optB88-vdW//rev-vdW-DF2 run on SiH2CH3 adsorbed on Si-terminated NiSi2(111) precovered with 15.6 Ni per nm², 1.15 nm² cell (remark: the same calculation in rev-vdW-DF2 missed its lab check on clean surfaces) finished: formation energy relative to CH₄(g), SiH₄(g) and H₂(g) = -1.18 eV, change in adsorption energy relative to the clean surface (positive = weaker binding) = -0.65 eV
harmonic transition-state theory on rev-vdW-DF2 run on AlCp(CH₃CH(CH₂)CH₃)2(ad) → Al(CH₃CH(CH₂)CH₃)2(ad) + Cp(ad) on RuAl(110) (Al/Ru-terminated) (remark: this method missed its lab check on barriers; an adsorbate's ring lies on the surface, and has nearly left its metal) finished: lg(k_fwd/s⁻¹) at 200 °C = 10.2, lg(k_fwd/s⁻¹) at 300 °C = 10.9, lg(k_fwd/s⁻¹) at 400 °C = 11.5
HSE06 run on adsorbed Si atom (Si_ad) on free-standing monolayer 1T-SnS₂ (remark: at one charge the adatom has sunk in, nearly as a split interstitial; the same atoms are lower as another defect; such values missed their lab check) finished: (2+/+) thermodynamic transition level above the valence band edge = 1.24 eV, (2+/+) thermodynamic transition level below the conduction band edge = 1.29 eV, absolute (+2/+1) transition level (vacuum level = 0) = -6.21 eV, (+/0) thermodynamic transition level above the valence band edge = 1.77 eV, (+/0) thermodynamic transition level below the conduction band edge = 0.75 eV, absolute (+1/0) transition level (vacuum level = 0) = -5.67 eV
LAK on r²SCAN geometries run on F-43m AlP host with carbon incorporated at 3.12% of the aluminum lattice positions (7.6×10²⁰ cm⁻³), periodic neutral impurities, r2SCAN lattice of the undoped host, spin-orbit coupling neglected (remark: not checked against measurements) finished: ratio of doped to pristine conduction band velocity where E_F would lie with one electron per dopant, corrected for the array's zone folding = 0.79, fraction of spectral weight remaining in the unfolded conduction band at the one-electron-per-dopant filling level = 61 %, contribution of carbon orbitals to the conduction band at the hypothetical Fermi surface for one electron per dopant = 9.9 %, percentage contribution of the replaced atom to the undoped conduction band, at the level it would fill to if each dopant gave one electron = 1.7 %
PBEsol on r²SCAN+rVV10 geometries run on perovskite SrTiO3 with 1 Nd for Sr and 1 Al for Ti in 8 formula units, one quasi-random cell, stress-free, space group P1, pseudocubic axes a ≤ b ≤ c (remark: this method missed its lab check) finished: optical dielectric constant along the a axis = 5.93, electronic dielectric constant ε_∞ along b = 5.98, optical-frequency dielectric constant for E ∥ c = 5.98
r2SCAN run on interstitial H near the interface of Si3N4 on the polar faces of Al0.25Ga0.75N, 0.1 Å into the amorphous Si3N4 from interface 2, the N face, (000-1), of Al0.25Ga0.75N against Si3N4, bonded to 1 N at charge +1, bonded to 1 Si at charge -1 (remark: one site in one model; the H stays a proton, with its electrons on the stack's own atoms; the same calculation in HSE06 missed its lab check) finished: effective correlation energy U (negative for negative-U behavior), charge state 0 = -0.97 eV
r²SCAN-D4//ωB97X-D3(BJ) run on gas-phase ligand exchange Ir(EtCp)(cod) + AlH3 → IrH(cod) + AlH2(EtCp), cod: 1,5-cyclooctadiene (remark: not checked against measurements) finished: H(products) − H(reactants) at 298 K = 129.0 kJ mol⁻¹
r²SCAN+rVV10 run on Sb substituting for Si at the coincidence interface of Si-terminated CoSi2(111) with two sheets of graphene, most stable site, one solute atom per 1.10 nm², matched at 3:7 surface cells, rotated by 10.9°, graphene strained by 0.1% and 0.1% (remark: an idealized interface, with no sites tried inside the graphene) finished: minimum Sb-Co distance from the solute = 2.47 Å, minimum Sb-Si distance from the solute = 2.88 Å, minimum Sb-C distance from the solute = 3.07 Å, q_Bader of the Sb solute = 0.31 e, local magnetic moment of the Sb solute from Hirshfeld analysis = 0.00 μB, atomic volume of the Sb solute (Voronoi) = 21.8 Å³
HISS run on interstitial H near the interface of SiO2 on Ge(001), 7.2 Å into the Ge from interface 2, bonded to 2 Ge at charge +1, bonded to 1 Ge at charge -1 (remark: one site in one model; the same calculation in HSE06 missed its lab check) finished: effective correlation energy U (negative for negative-U behavior), charge state 0 = -0.11 eV
RPBE on r²SCAN+rVV10 geometries run on short-circuit capacitor model of (001) ZrO₂ in the monoclinic P21/c structure, contacted on both sides by TiN(111) with N termination, 8 cation planes thick, clamped to the polar phase's lattice, twofold axis a along the polar phase's long axis, rock-salt TiN strained to fit the film, abrupt single-domain model (remark: not checked against measurements; the film didn't stay uniform, so its phase and any polarization are only the starting ones; an electrode reconstructed; an electrode reconstructed in the reference capacitor) finished: energy difference ΔE with respect to the equivalent polar-film capacitor = -91 meV per formula unit
r²SCAN on r²SCAN+rVV10 geometries run on pristine Cu₂O (111) facet, C atom (in CH3Al; bonded to 3 H and Al) of reacted AlMe3 (split into CH3Al (on O), CH3 (on O) and CH3CuO (with CuO from the slab, with no bond to the surface)), surface coverage 0.81 nm⁻² (remark: another termination may be more stable; the surface is metastable, as it has a lower form; includes a rearrangement of the slab; other products may be lower) finished: atoms-in-molecules (AIM) charge on C in the ground state = -0.70 e, Bader atomic charge q(C) in the core-hole final state, hole charge counted = -1.37 e, Bader electrons gained by the adsorbate upon core-hole creation (overestimates the charge transfer) = 0.12
HSE06 run on wurtzite ZnO (P63mc), Cu on Zn's site next to Sn on Zn's site, charge +2, spin 1/2, about C1 symmetry, nucleus: O with 1 Cu at 1.89 Å and 3 Zn at 1.95 to 2.01 Å, 1.89 Å from the atom with the most spin finished: N_p↑ − N_p↓ in the atom's PAW sphere = 0.054 electrons
r²SCAN on r²SCAN+rVV10 geometries run on hydroxylated β-Ga2O3(010), with 5.8 terminal OH and 5.8 bridging OH per nm², C atom (in C4H10Ga; bonded to 2 H, C and Ga; C-C 1.53 Å, C-Ga 1.99 Å) of the adsorbed product of the step O-H* + GaEt3 → O-GaEt2* + C2H6, coverage 0.73 per nm² (remark: the product may have lower forms) finished: atoms-in-molecules (AIM) charge on C in the ground state = -0.36 e, Bader atomic charge q(C) in the core-hole final state, hole charge counted = -1.14 e, Bader electrons gained by the adsorbate upon core-hole creation (overestimates the charge transfer) = 0.15
HSE06 run on zinc blende indium phosphide, V(In)-Sc(In) pair, in the lowest-lying minimum on its diffusion path (remark: a rival form or path lies close; the same calculation in r2SCAN missed its lab check) finished: ΔV_rel (q = -3, E_F = E_V) = -17.0 Å³, relaxation volume for q = -3, E_F at the CBM = -59.5 Å³
r²SCAN molecular dynamics run on aluminum fluoride, Al knock-on, α-AlF₃, 6 F neighbours, 176-atom supercell at 0 K, PKA direction [0.3 0.7 -1 0.59], 9° from the closest bond direction, impact parameter 0.3 Å with the F atom 1.8 Å ahead, single trajectory at E_PKA = 67.5 eV finished: distance between the recoiling atom and its original site 406.86 fs into the recoil = 0.14 Å, distance between the recoiling atom and its original site 609.67 fs into the recoil = 0.20 Å
optB88-vdW//rev-vdW-DF2 run on (CH₃)₃CNH₂ adsorbed on Ru(0001) already carrying 7.9 CO adsorbates per square nanometre, surface cell area 1.02 nm² (remark: the same calculation in rev-vdW-DF2 missed its lab check on clean surfaces) finished: binding energy to the surface (negative if bound) = -1.87 eV, change in adsorption energy relative to the clean surface (positive = weaker binding) = -0.39 eV
HSE06 on r²SCAN+rVV10 geometries run on HfO₂ in the orthorhombic Pbcn structure with 3.12% Sc and 3.12% P substitution on the cation sublattice, no applied stress, one SQS realization with cell contents Hf₃₀ScPO₆₄ (remark: not checked against measurements) finished: relative energy (polar Pca2_1 phase = 0) = 0.2 meV per formula unit
RPBE//rev-vdW-DF2 run on reaction Al(iPr-amd)I2* → AlI2* + iPr-amd* on Al/Cu-terminated θ-CuAl2(101), iPr-amd: N,N'-diisopropylacetamidinate finished: E_a,app (from the gas-phase reactant) = 0.96 eV
RPBE on r²SCAN+rVV10 geometries run on a shorted capacitor of polar (Pca21) Hf0.5Zr0.5O2 (001) between W(110) electrodes, 8 cation planes thick, ordered alloy, bcc W strained to fit the film, abrupt single-domain model, polarization counted from cubic fluorite, polarized from bottom to top, with one added H atom between cation planes 3 and 4 from the bottom, one per 79 Å², neutral cell (remark: not checked against measurements) finished: raw formation energy of an added H atom with respect to H₂ at 0 K = 1.38 eV
HSE06 on r²SCAN geometries run on In-Zn-O in the amorphous phase (In:Zn at. ratio 2:1), O atom (bonded to 3 In and 1 Zn; 2.91 Å from the defect) at an O vacancy holding two H (charge 0; as two H on metals; the missing O was bonded to 4 In; nearest metals In at 1.7 Å, In at 2.4 Å, In at 2.4 Å, In at 2.8 Å and Zn at 3.7 Å) (remark: such values missed their lab check; a learned potential made the glass; includes a lasting rearrangement of the glass) finished: C_Q(¹⁷O) = 3.14 MHz
r²SCAN+rVV10 run on α-cristobalite SiO₂(101) with 4.9 Q3 silanols (single Si-OH) per nm², reaction O-Mn(C5H5)* + H2O → O-Mn(OH)* + CpH (co-reactant's ligand exchange; following O-H* + MnCp2 → O-Mn(C5H5)* + CpH; the grafted Mn is bonded to one O and one OH of the surface), 1.63 nm² surface cell (remark: the reference surface isn't in its lowest form; the reference surface relaxed to a lower form) finished: zero-point energy correction to the activation energy from the adsorbed state = -0.16 eV, zero-point correction to E_TS, with the separated reactants as the zero of energy = -0.03 eV, change in the pre-reaction adsorption energy on including ZPE = 0.12 eV, difference in zero-point energy between the separated products and the separated reactants (products minus reactants) = 0.03 eV
B3LYP-D4/C-PCM run on second transition state for cleavage of the Si-N bond in the silicon nitride cluster model Si(NH₂)₃-NH₂ by aqueous OH⁻, 6 further explicit waters, etchant at 1 mol/L, associative path; at this point: H transfer finished: Si–N distance to the leaving group = 1.772 Å, imag. freq. (abs. value) = 945 1/cm
PBE0-D3(BJ)/SMD//B3LYP-D4 with no outer waters and a literature proton hydration energy run on aqueous deprotonation step [Ru(SO₄)₂(H₂O)₄]⁻ → [Ru(SO₄)₂(OH)(H₂O)₃]²⁻ + H⁺, ligand, in any protonation state: sulfate (remark: the same calculation in ωB97M-V/SMD missed its lab check; the method's mean absolute error on like measurements is 4.1 log units) finished: pK_a at 25 °C = 4.8
HSE06 run on Al8SbAs7 (F-43m), Mg on Al's site, an ordered alloy, on the 16e site with 3 As + 1 Sb neighbours at a mean 2.49 Å finished: nearest-neighbour Mg–As distance, charge state 0 = 2.53 Å, displacement of Mg from the lattice site in charge state 0 = 0.12 Å, nearest-neighbour Mg–As distance, charge state -1 = 2.54 Å, displacement of Mg from the lattice site in charge state -1 = 0.10 Å
LDA run on (Sr, Mo) co-doped monoclinic ZrO₂ (P21/c) with 3.12% Sr and 3.12% Mo on the cation sites, no applied stress, one SQS realization with cell contents Zr₃₀SrMoO₆₄ (remark: not checked against measurements) finished: relative energy (polar Pca2_1 phase = 0) = -31.2 meV per formula unit
binary-encounter-Bethe (BEB) theory on G0W0 levels//ωB97X-D3(BJ) run on gaseous SnClBr3, name: tribromochlorotin (remark: not checked against measurements) finished: ⟨σ_ion v⟩ for Maxwellian electrons at kT_e = 2 eV = 4.5e-16 m³/s, ⟨σ_ion v⟩ for Maxwellian electrons at kT_e = 3 eV = 4.2e-15 m³/s, ⟨σ_ion v⟩ for Maxwellian electrons at kT_e = 5 eV = 2.9e-14 m³/s, ⟨σ_ion v⟩ for Maxwellian electrons at kT_e = 10 eV = 1.5e-13 m³/s
r2SCAN run on Ga-Zn-O in the amorphous phase (Ga:Zn at. ratio 2:1), Ga atom (bonded to 4 O at 1.80 to 1.88 Å), pristine structure from quench run 5 (remark: such values missed their lab check; a learned potential made the glass) finished: nuclear quadrupole coupling constant C_Q of ⁷¹Ga = -16.9 MHz, quadrupolar asymmetry parameter η_Q = 0.67
r²SCAN+rVV10 run on Hf₀.₅Zr₀.₅O₂ (Pca2₁) doped with Sn at 6.25% of the cation sublattice, (001) thin film, in-plane biaxial strain 0%, one Hf₁₅Zr₁₅Sn₂O₆₄ quasirandom supercell, homogeneous ferroelectric switching along the Pbcm path in which O²⁻ penetrates the cation planes (remark: this method missed its lab check; real films switch at far lower fields) finished: intrinsic switching field from the maximum slope of the energy path, forward = 15.3 MV/cm, homogeneous-switching coercive field from the path's steepest slope, backward = 15.3 MV/cm
rev-vdW-DF2 run on CH₃-terminated Si(111) (one CH₃ per surface Si atom), band of the Si-C stretch of CH3 bonded to Si (9 modes per cell), cell area 1.2 nm² finished: bond length averaged over the stretching bonds = 1.917 Å
ωB97M-V/SMD//B3LYP-D4 with no outer waters run on [Mn(H₂O)₆]³⁺(aq) + C₂O₄²⁻(aq) ⇌ [Mn(C₂O₄)(H₂O)₄]⁺(aq) + 2 H₂O, ligand, in any protonation state: oxalate (remark: this method missed its lab check; the method's mean absolute error on like measurements is 9.3 log units) finished: binding constant expressed as log10 K at 25 °C = 32.6, standard Gibbs free energy of reaction at 25 °C = -185.9 kJ mol⁻¹
r²SCAN+rVV10 run on InMe3 adsorbed on β-Si3N4(0001) with 6.0 Si-H and 6.0 NH per nm², molecular adsorption, coverage 0.67 nm⁻² finished: surface deformation energy = 0.09 eV, adsorbate deformation energy = 0.11 eV, interaction energy (E_int) of the distorted fragments, adsorbate and surface = -1.05 eV, nonlocal dispersion contribution to the adsorption energy = -0.37 eV
r²SCAN ΔSCF on r²SCAN+rVV10 geometries run on hydroxylated α-Al2O3(0001), with 15.3 bridging OH per nm², Al atom (in CH3AlClO3; bonded to C and Cl, and to 3 O of the surface) of the adsorbed product of the step O-AlMeCl* + O3 → O-AlCl(CH2-OOOH)* (earlier: AlMe2Cl monomer binds at O-H and loses Me as CH4), coverage 0.73 per nm² (remark: not checked against measurements; the product may have lower forms) finished: Al 2p3/2 XPS chemical shift vs. gas-phase Al(CH3)2Cl (its Al bonded to 2 C and Cl) = -2.44 eV, ΔE_i of the Al 2p3/2 level w.r.t. Al bonded to 2 C and Cl in gaseous AlMe2Cl = -1.36 eV, final-state relaxation contribution to the Al 2p3/2 BE shift with respect to the Al atom bonded to 2 C and Cl in the gas-phase dimethylaluminum chloride molecule = -1.08 eV